DFT results

formula & space group & method & remark & top optical phonon [cm⁻¹] \\
\hline
monoclinic Mo$_2$NbHfN$_4$ & P2/m, no. 10 & DFT (PBEsol) & without LO-TO splitting & 611 \\
CsSrBr3 & Pnma & hybrid DFT (HSE06) & without LO-TO splitting & 176 \\
BaMg2Au & R3m & DFT (PBEsol) & without LO-TO splitting & 275 \\
RbK2H2F & I4/mmm & DFT (PBEsol) & without LO-TO splitting & 737 \\